First-principles data

1. process e⁻ + ZnF(OH) → ZnF + OH⁻ (dissociative attachment, gas phase): r2SCAN-D4//ωB97X-D3(BJ) (remark: not checked against measurements) thermochemical threshold at 0 K 2.40 eV